crystal & space group & case & method & remark & substitutional energy [eV] \\
\hline
Ge3SiO8 & Cmmm & N substituting for O (site 3 of 3), 1 in 16 & GGA-PBE & - & 4.2 \\
CaHF & F-43m & Ba substituting for Ca, 1 in 8 & WC & - & 0.8 \\
tetragonal Sr$_{2}$TiNbO$_{6}$ & I4/m & substitutional K impurity at the Sr site, 1 in 6 & vdW-DF-cx & doubtful: it includes the strain energy of another functional's geometry & 1.8 \\
Ge3Sn & P3m1 & Ga substituting for Ge (next to 1 Ge and 3 Sn), 1 in 27 & BLYP & doubtful: it includes the strain energy of another functional's geometry & 0.0 \\
BiSbSe$_{2}$Te & - & substitutional P impurity at the Te site in a sheet, 1 in 7 & r2SCAN+D3(BJ)-ATM & doubtful: it includes the strain energy of another functional's geometry & 1.2 \\
In2AlAsSb2 & Cm & Hg substituting for Al, 1 in 5 & DFT-LDA & - & 0.9 \\
rhombohedral InAlAsSb & R3m & substitutional Ge impurity at the As site, 1 in 7 & MACE-MPA-0 (machine-learned potential) & - & 0.8 \\
layered lithium cobaltate & R$\bar{3}$m & substitutional Pb impurity at the Co site, under +2% of biaxial strain in the (0001) plane, 1 in 13 & r²SCAN & doubtful: it includes the strain energy of another functional's geometry & 7.5 \\
Hg2ZnTe3 & Cm & Cd substituting for Zn, 1 in 5 & revPBE+D3 & - & -0.1 \\
ScGe2SbTe5 & P3m1 & Mg substituting for Sc, 1 in 4 & PET-OMat-S (machine-learned potential) & doubtful: it includes the strain energy of another functional's geometry & 1.5 \\
LaNi2As2 & Cmme & Zn substituting for Ni (4-fold site), 1 in 12 & GGA-PBEsol & - & 0.6 \\
monoclinic Ga$_{4}$AlP$_{2}$As$_{3}$ & Cm & substitutional Se impurity at the As site (site 2 of 3), 1 in 9 & SevenNet-l3i5 (machine-learned potential) & - & -0.3 \\
trigonal ordered Sn$_{0.25}$Si$_{0.75}$ & P3m1 & substitutional P impurity at the Sn site, 1 in 9 & DFT-LDA & doubtful: it includes the strain energy of another functional's geometry & -0.3 \\
hexagonal Cu$_{3}$Sn & P6$_{3}$/mmc & substitutional Bi impurity at the Sn site, 1 in 6 & PET-OMAD-S (machine-learned potential) & - & 0.8 \\
hexagonal WSeS (tungsten sulfoselenide) & P$\bar{6}$m2 & substitutional P impurity at the S site, 1 in 8 & PET-MAD-S 1.6+D3(BJ) (machine-learned potential) & - & 1.5 \\
rhombohedral PbSn & R$\bar{3}$m & substitutional Ag impurity at the Pb site, 1 in 16 & PET-OMat-S (machine-learned potential) & - & 0.0 \\
monoclinic ordered Sn$_{0.2}$Si$_{0.3}$Ge$_{0.5}$ & Cm & substitutional In impurity at the Sn site (site 2 of 2), 1 in 6 & r²SCAN & doubtful: it includes the strain energy of another functional's geometry & 0.1 \\
InAlN2 & P3m1 & O substituting for N (next to 3 Al and 1 In), 1 in 18 & r²SCAN & - & -1.3 \\
HfSn3Se8 & P2/m & S substituting for Se (site 3 of 4), 1 in 16 & PBE+D3(BJ) & - & -0.2 \\
cubic Mg$_{2}$AgZn & Fm$\bar{3}$m & substitutional Cd impurity at the Ag site, 1 in 8 & PET-OMat-S (machine-learned potential) & - & 0.4 \\
C15 HfW$_{2}$ & - & substitutional Re impurity at the W site, 1 in 16 & MACE-MPA-0 (machine-learned potential) & - & -0.4 \\
trigonal MgCdZnO$_{3}$ & P3m1 & substitutional Cl impurity at the O site (site 5 of 6), 1 in 18 & GGA-PBEsol & doubtful & 1.7 \\
rhombohedral Co$_{3}$NiSi$_{4}$ & R3 & substitutional Mn impurity at the Ni site, 1 in 4 & MACE-MPA-0 (machine-learned potential) & - & 0.1 \\
monoclinic MoAg & P2$_{1}$/m & substitutional W impurity at the Mo site, 1 in 16 & GGA-PBEsol & - & 0.2 \\